Relaxed structures from a DFT study of interstitial O near the interface of HfO2/SiO2 on Si(110)

They can include metastable forms and reference structures, such as a clean host or a free molecule. Learned potentials proposed many of the starting structures, and made any amorphous part.

A periodic cell (H8Hf68O261Si244), relaxed in HSE06:
581
Lattice="10.8885 11.549 0 -10.8885 11.549 0 -0.6497 0.8591 35.8661" pbc="T T T"
Si 2.394 5.848 0.184
Si 2.392 17.395 0.186
Si -2.875 5.992 0.288
Si 1.171 7.902 0.331
Si -4.185 7.965 0.268
Si 6.706 7.963 0.27
Si -8.349 9.851 0.253
Si 2.541 9.853 0.254
Si -2.994 10.027 0.34
Si 7.895 10.027 0.341
Si -2.875 17.536 0.298
Si 1.168 19.449 0.33
Si -4.131 15.501 0.367
Si 6.759 15.503 0.361
Si 1.107 3.933 0.543
Si -4.396 11.92 0.525
Si 6.493 11.92 0.527
Si -2.788 13.587 0.529
Si 8.1 13.587 0.523
Si -8.305 13.676 0.471
Si 2.583 13.676 0.474
Si 1.105 15.481 0.549
Si -9.659 11.764 0.565
Si 1.229 11.764 0.568
Si 3.921 5.952 2.088
Si 3.92 17.501 2.089
Si -5.591 7.896 2.189
Si 5.299 7.896 2.189
Si -7.009 9.786 2.228
Si 3.882 9.787 2.227
Si -1.557 5.969 2.277
Si -0.174 7.906 2.29
Si -1.566 9.843 2.268
Si -5.545 15.605 2.283
Si 5.345 15.607 2.279
Si -1.558 17.517 2.287
Si -0.176 19.455 2.291
Si -1.567 21.392 2.271
Si -1.455 2.086 2.421
Si -0.201 4.045 2.445
Si -5.717 11.742 2.399
Si 5.172 11.743 2.403
Si -1.456 13.635 2.428
Si -6.964 13.715 2.38
Si 3.925 13.716 2.382
Si -0.128 0.158 2.453
Si -0.128 11.708 2.457
Si -0.201 15.594 2.453
Si 2.583 5.974 4.113
Si 2.581 17.525 4.116
Si -2.888 5.985 4.209
Si -4.277 7.881 4.162
Si 1.182 7.878 4.21
Si 6.61 7.881 4.164
Si -8.33 9.78 4.199
Si -2.901 9.796 4.206
Si 2.558 9.781 4.198
Si 7.985 9.796 4.21
Si -4.256 11.721 4.235
Si 6.632 11.722 4.24
Si -4.236 15.608 4.232
Si 6.653 15.61 4.227
Si -2.89 17.533 4.217
Si 1.179 19.428 4.214
Si 1.199 4.076 4.302
Si -9.65 11.719 4.306
Si 1.241 11.722 4.308
Si -8.357 13.693 4.266
Si -2.913 13.656 4.261
Si 2.533 13.696 4.269
Si 7.975 13.657 4.253
Si 1.199 15.627 4.31
Si -1.534 5.975 6.135
Si 3.907 5.962 6.089
Si -5.616 7.877 6.094
Si -0.155 7.88 6.148
Si 5.268 7.877 6.094
Si -6.963 9.797 6.125
Si -1.535 9.797 6.136
Si 3.924 9.799 6.123
Si -5.619 11.733 6.135
Si 5.265 11.733 6.139
Si -6.962 13.67 6.149
Si -5.612 15.596 6.136
Si 5.276 15.602 6.131
Si -1.541 17.523 6.145
Si 3.905 17.516 6.093
Si -1.543 21.344 6.145
Si -1.532 2.115 6.169
Si -0.175 4.053 6.21
Si -0.176 11.73 6.161
Si 10.708 11.726 6.155
Si -1.53 13.666 6.179
Si 3.927 13.674 6.154
Si -0.176 15.604 6.22
Si -0.162 19.428 6.152
Si -2.905 5.972 8.037
Si -4.285 7.875 8.023
Si 6.588 7.871 8.029
Si -9.67 11.729 8.017
Si -4.263 11.738 8.046
Si 1.22 11.734 8.027
Si -2.917 17.518 8.045
Si 1.203 4.034 8.125
Si 2.573 5.948 8.057
Si 1.23 7.889 8.053
Si -8.318 9.805 8.06
Si -2.92 9.795 8.051
Si 2.577 9.813 8.062
Si 7.955 9.79 8.062
Si 6.614 11.734 8.053
Si -8.323 13.664 8.063
Si -2.898 13.667 8.104
Si 2.566 13.67 8.07
Si 7.976 13.659 8.084
Si -4.264 15.586 8.065
Si 1.202 15.588 8.136
Si 6.628 15.59 8.055
Si 2.568 17.503 8.063
Si 1.212 19.436 8.063
Si -0.207 23.258 9.845
Si -1.472 5.986 9.893
Si -5.648 7.871 9.944
Si -0.198 11.721 9.864
Si -1.499 17.523 9.911
Si -1.511 2.096 9.981
Si -0.196 4.033 10.03
Si 3.89 5.909 10.033
Si -0.131 7.909 9.957
Si 5.231 7.871 9.955
Si -6.986 9.808 10.019
Si -1.531 9.8 9.951
Si 3.904 9.82 10.027
Si -5.629 11.733 9.951
Si 5.259 11.746 9.97
Si -7.004 13.666 10.01
Si -1.493 13.663 10.011
Si 3.884 13.678 10.018
Si -5.599 15.561 10.007
Si 5.297 15.569 9.997
Si 3.904 17.47 10.027
Si -0.163 19.447 9.967
Si -1.551 21.354 9.968
Si -0.171 15.611 10.063
Si -9.777 11.708 11.721
Si 1.114 11.721 11.749
Si -2.803 5.987 11.778
Si -4.186 7.865 11.764
Si 6.721 7.869 11.752
Si -4.195 11.735 11.795
Si 6.668 11.771 11.837
Si -8.536 13.681 11.827
Si 2.355 13.713 11.843
Si -4.078 15.549 11.828
Si 6.847 15.566 11.789
Si -2.822 17.517 11.81
Si 2.432 5.873 11.926
Si 1.235 7.869 11.878
Si -8.384 9.818 11.95
Si -2.841 9.799 11.91
Si 8.039 9.825 11.942
Si 1.222 19.398 11.87
Si 2.528 9.847 11.971
Si -2.796 13.599 11.971
Si 8.104 13.604 11.956
Si 2.534 17.479 11.984
Si 0.969 4.008 12.082
Si 1.014 15.611 12.119
Si -5.697 11.878 13.539
Si -5.586 15.52 13.541
Si 5.369 15.681 13.516
Si 5.174 12.091 13.59
Si -7.064 13.713 13.574
Si 3.821 13.951 13.581
Si -5.5 7.986 13.665
Si 5.497 8.244 13.654
Si -6.804 9.868 13.718
Si 4.118 10.063 13.727
Si -0.144 11.713 13.694
Si -0.117 23.278 13.678
Si 3.8 5.688 13.805
Si -1.617 5.992 13.783
Si -0.091 7.78 13.777
Si -1.406 9.687 13.829
Si -1.622 17.543 13.807
Si 4.065 17.566 13.793
Si -0.092 19.332 13.786
Si -1.371 21.267 13.847
Si -1.662 1.912 14.082
Si -0.464 3.987 14.126
Si -1.685 13.442 14.103
Si -0.462 15.536 14.141
O 4.48 7.102 14.193
O -9.647 11.88 14.648
O 1.214 11.869 14.668
H -4.989 12.171 14.785
H 5.911 12.302 14.837
H -2.607 6.195 14.876
O -4.54 8.338 14.949
O 6.539 8.529 14.854
H -2.61 17.751 14.902
O 3.281 14.364 15.116
O 3.199 5.071 15.214
O 0.818 7.784 15.177
O -7.561 13.99 15.152
O -5.346 15.408 15.216
O 5.63 15.52 15.183
O 0.823 19.347 15.184
O -2.153 9.343 15.263
O -7.043 9.68 15.348
O 3.906 9.777 15.348
O 3.513 17.046 15.288
O -2.027 21.014 15.347
O -2.655 13.019 15.395
O 8.277 13.086 15.4
O 0.203 4.204 15.644
O 0.232 15.772 15.646
Si -6.878 15.324 15.839
Si 4.11 15.602 15.837
Si -3.625 9.232 15.927
Si 7.366 9.343 15.951
O -4.049 10.79 16.122
O 6.89 10.879 16.139
Si 1.241 11.53 16.235
Si -9.601 11.55 16.217
O 0.43 10.139 16.36
O 0.467 21.715 16.354
Si 0.935 8.614 16.548
Si -3.274 12.132 16.63
Si 7.658 12.22 16.643
Si 0.924 20.18 16.555
Si -7.441 9.893 16.878
Si 3.457 9.925 16.868
O -8.162 11.344 16.905
O 2.683 11.349 16.922
O -10.341 12.702 17.01
O 0.495 12.683 17.02
O 2.443 8.677 17.125
Si -0.161 4.479 17.183
Si -0.143 16.048 17.182
O 2.416 20.218 17.18
O -3.706 8.49 17.343
O 7.206 8.543 17.328
O -1.499 16.929 17.343
O -1.516 5.36 17.35
O -6.909 15.306 17.428
O 4.054 15.484 17.425
O -4.351 12.966 17.532
O 6.568 13.045 17.532
O -2.097 11.651 17.635
O -0.015 8.025 17.684
O 8.824 11.734 17.657
O -0.062 19.609 17.672
O -0.479 3.145 18.031
O 1.02 5.245 17.982
O -0.47 14.714 18.024
O 1.041 16.811 17.979
O -6.366 9.902 18.086
O 4.521 9.931 18.088
Si 0.48 1.918 18.403
Si 0.483 13.482 18.396
O -3.842 17.459 18.616
Si -2.249 5.761 18.71
O -3.838 5.896 18.657
Si -2.255 17.314 18.695
O -8.963 13.857 19.033
O 1.938 13.872 19.001
O -1.898 7.34 19.137
Si -4.367 13.358 19.111
Si 6.537 13.384 19.122
O -1.908 18.889 19.143
Hf -4.029 7.95 19.179
Si -0.396 8.004 19.23
Hf -4.034 19.504 19.151
Si -0.411 19.565 19.224
O -3.592 14.732 19.333
Hf 3.658 15.282 19.342
O 7.341 14.734 19.38
Hf -7.244 15.25 19.358
Hf -1.752 11.14 19.489
Hf 9.122 11.148 19.498
O -0.099 1.003 19.643
Si 1.233 5.531 19.582
Si -6.655 9.491 19.649
Si 4.225 9.496 19.642
O -0.099 12.573 19.64
Si 1.239 17.099 19.582
O -6.108 7.916 19.675
O 4.779 7.923 19.653
O 2.82 5.557 19.795
O -5.869 13.599 19.769
O 5.027 13.636 19.752
O 2.823 17.123 19.814
O -3.155 9.633 19.877
O 7.713 9.638 19.869
O 0.582 6.973 19.986
O -0.499 9.443 19.962
O -3.603 12.178 19.969
O 7.263 12.173 19.967
O 0.584 18.544 19.968
O -0.517 20.997 19.968
O -1.889 5.014 20.099
O -8.14 9.813 20.139
O 2.736 9.811 20.121
O -1.907 16.55 20.078
O 0.57 4.363 20.473
O 0.561 15.936 20.466
O -5.874 16.349 20.494
O 5.02 16.355 20.507
Hf -3.891 4.578 20.74
O -5.632 10.143 20.71
O 5.231 10.14 20.729
Hf -3.901 16.113 20.719
O -4.179 6.746 21.02
O -4.186 18.287 20.998
Hf -9.276 13.006 21.077
Hf 1.619 13.019 21.065
O -7.883 14.493 21.14
O 3.005 14.508 21.123
Hf 4.498 6.66 21.413
Hf 4.501 18.21 21.43
O -1.84 11.298 21.527
O 9.034 11.3 21.532
Hf -3.961 10.776 21.593
Hf 6.911 10.77 21.594
O -7.713 12.03 21.809
O 3.182 12.041 21.789
Hf -0.788 4.66 21.926
Hf -0.798 16.234 21.918
O 3.095 7.977 22.014
O -10.166 11.202 21.992
O 0.732 11.208 21.983
Hf -6.29 13.647 21.985
Hf 4.595 13.667 21.979
O 3.096 19.527 22.032
O -1.335 7.473 22.11
Hf -8.399 10.001 22.149
Hf 2.496 10.008 22.134
O -4.499 14.621 22.059
O 6.387 14.633 22.075
O -1.341 19.002 22.098
Hf -0.883 9.451 22.234
Hf -0.894 20.989 22.231
O -2.804 5.047 22.527
O -2.82 16.59 22.513
O -3.091 9.23 22.6
O -5.225 12.003 22.63
O 5.664 12.02 22.626
O -3.095 20.766 22.583
O -1.445 2.886 22.707
O -1.436 14.453 22.699
O 1.01 2.163 22.825
O 3.405 5.59 22.784
Hf -3.143 7.143 22.817
O 1.019 13.713 22.818
O 3.404 17.139 22.795
Hf -3.155 18.683 22.802
O 0.96 8.797 22.943
O 0.949 20.335 22.944
O 0.522 5.561 22.981
O 0.523 17.108 22.983
O -5.276 7.404 23.111
O 5.608 7.406 23.096
Hf -0.747 12.444 23.234
Hf 10.137 12.434 23.244
Hf 1.786 6.987 23.443
Hf 1.784 18.532 23.454
O -7.131 14.447 23.722
Hf -3.31 14.465 23.748
O 3.758 14.452 23.718
O -7.101 10.021 23.768
O 3.789 10.026 23.756
Hf 7.575 14.457 23.761
O -1.087 10.51 23.894
O -2.654 12.542 23.869
O 8.235 12.533 23.897
O -1.099 22.046 23.892
O -4.913 16.239 24.45
O 5.977 16.236 24.463
Hf -6.878 16.394 24.523
Hf 4.013 16.397 24.534
Hf -6.008 8.493 24.631
Hf 4.881 8.496 24.619
O -4.606 10.122 24.641
O 6.283 10.129 24.629
Hf -5.917 11.676 24.582
Hf 4.966 11.681 24.574
Hf -8.975 13.848 24.738
Hf 1.911 13.855 24.734
O -2.557 18.272 24.747
O -2.559 6.723 24.759
O 3.334 7.118 24.825
O -4.834 13.421 24.802
O 6.052 13.422 24.811
O 3.335 18.663 24.838
O -10.686 12.701 25.012
O 0.195 12.718 25.007
O 2.089 4.28 25.265
O -7.753 12.329 25.26
O 3.128 12.334 25.252
O 2.091 15.834 25.269
O 0.691 6.803 25.358
Hf -2.61 10.53 25.41
Hf 8.276 10.54 25.415
O 0.69 18.355 25.36
O -2.941 15.074 25.646
O -2.941 3.521 25.657
Hf -3.744 5.447 26.022
O -5.027 7.087 26.01
O -1.199 9.195 25.986
Hf -3.744 17 26.009
O -5.027 18.64 25.996
O -1.206 20.746 25.994
Hf -1.088 7.322 26.118
Hf -1.091 18.874 26.115
O -1.991 12.019 26.465
O 8.906 12.019 26.477
O 3.893 5.417 26.649
O -6.383 9.232 26.603
O 4.5 9.231 26.589
O -5.634 11.807 26.641
O 5.238 11.806 26.635
Hf -4.446 13.899 26.744
O 3.894 16.966 26.66
Hf 1.755 5.678 26.801
Hf 6.439 13.897 26.753
Hf 1.753 17.231 26.807
O -9.282 13.604 26.887
O 1.602 13.607 26.884
Hf -0.097 12.078 27.045
O -3.523 9.856 27.084
O 7.356 9.867 27.084
Hf -10.979 12.075 27.054
O -6.478 14.114 27.21
O 4.408 14.115 27.214
O -2.302 6.133 27.33
O -2.306 17.685 27.324
O -9.15 10.838 27.38
O 1.732 10.841 27.372
Hf -7.634 12.352 27.415
Hf 3.246 12.355 27.41
O -4.658 15.828 27.406
O 6.231 15.824 27.42
Hf -6.432 7.341 27.47
Hf 4.453 7.341 27.457
O 0.148 4.681 27.575
O 2.441 7.546 27.603
O 0.144 16.229 27.573
O 2.444 19.095 27.61
Hf -5.171 10.209 27.922
Hf 5.703 10.213 27.914
O -0.128 7.423 27.983
O -0.126 18.968 27.98
Hf 1.117 9.044 28.27
Hf 1.118 20.591 28.275
Hf -6.486 15.74 28.426
Hf 4.396 15.741 28.431
O -0.418 1.767 28.482
O 2.463 4.56 28.471
O -0.496 10.461 28.484
O -4.051 13.188 28.512
O 6.836 13.154 28.509
O -0.424 13.314 28.476
O 2.457 16.11 28.476
O -0.491 22.009 28.49
Hf 1.042 3.054 28.702
Hf 1.036 14.602 28.7
O -5.547 8.508 28.945
O 5.328 8.51 28.934
Hf -1.117 5.68 28.985
O -6.598 11.441 29.017
O 4.28 11.44 29.013
Hf -1.123 17.228 28.98
O -5.987 17.619 29.028
O 4.898 17.617 29.039
O -8.255 13.385 29.268
O 2.629 13.387 29.266
O -2.632 4.63 29.736
O -2.838 11.301 29.673
O 8.063 11.293 29.699
O -2.635 16.175 29.733
Si -1.372 10.652 29.844
Si -1.354 22.204 29.858
Si -3.573 12.713 29.966
Si 7.316 12.701 29.971
O 0.194 4.344 30.139
O 1.742 8.961 30.074
O 0.189 15.892 30.136
O 1.748 20.507 30.077
O -6.209 14.85 30.324
O 4.679 14.846 30.326
O -1.664 9.188 30.358
O -1.62 20.741 30.388
O -1.16 6.755 30.646
Hf -5.532 7.228 30.645
Hf 5.357 7.234 30.633
Hf -6.784 12.693 30.593
Hf 4.1 12.691 30.59
O -2.551 13.748 30.638
O 8.329 13.75 30.634
O -1.166 18.298 30.643
O -0.464 11.495 30.874
O -4.859 12.464 30.901
O 6.025 12.456 30.901
O -0.439 23.056 30.873
O -3.669 7.569 31.041
O -3.668 19.141 31.012
Si -2.719 3.749 31.076
Si -2.717 15.297 31.076
Si -2.107 7.914 31.215
Si -2.105 19.463 31.215
O -6.9 8.396 31.393
O 3.987 8.398 31.383
Si 2.395 8.491 31.495
Si 2.396 20.039 31.5
O 0.422 13.87 31.648
O 0.43 2.326 31.66
Si 0.05 3.906 31.71
Si 0.049 15.452 31.706
Si -5.695 15.603 31.719
Si 5.191 15.598 31.723
O 4.834 17.145 31.712
O -6.045 17.151 31.705
O 1.791 7.05 31.916
O -4.1 15.454 31.884
O 6.787 15.456 31.885
O 1.79 18.598 31.92
O -1.501 4.089 32.112
O -7.589 11.781 32.132
O 3.293 11.782 32.129
Si -11.1 12.456 32.141
Si -0.223 12.452 32.134
O -1.5 15.64 32.112
O 1.1 4.67 32.666
O 1.991 9.521 32.658
O 1.103 16.212 32.662
O 1.99 21.071 32.66
O -1.9 8.329 32.764
O -6.461 14.667 32.825
O 4.427 14.66 32.827
O -1.922 19.853 32.773
O -1.605 12.658 32.939
O 9.287 12.652 32.937
Si -8.603 11.031 33.143
Si 2.28 11.031 33.139
O -10.017 11.798 33.124
O 0.863 11.794 33.113
Si 1.286 6.204 33.184
Si 1.286 17.746 33.184
O -0.181 6.625 33.68
O -0.181 18.165 33.679
Si -1.314 7.677 34.094
Si -1.316 19.211 34.1
O 2.27 6.415 34.476
Si -1.93 12.692 34.512
Si 8.958 12.691 34.51
Si -6.532 14.611 34.453
Si 4.354 14.609 34.454
O 2.268 17.957 34.478
O -8.141 10.927 34.706
O 2.74 10.932 34.703
O -2.474 6.884 34.89
H -5.737 8.79 34.945
H 5.156 8.787 34.945
O -2.721 11.326 34.901
O 8.169 11.325 34.902
O -2.743 14.032 34.937
O 8.141 14.031 34.929
O -8.073 14.614 34.936
O 2.813 14.615 34.938
O -2.466 18.417 34.907
O -0.638 8.826 35.012
O -5.85 13.243 35.003
O 5.034 13.241 35.008
O -5.773 15.957 34.965
O 5.115 15.955 34.962
O -0.639 20.367 35.009
O -0.518 1.241 35.245
O -0.515 12.784 35.245
H -0.487 4.619 35.271
H -0.49 16.165 35.279
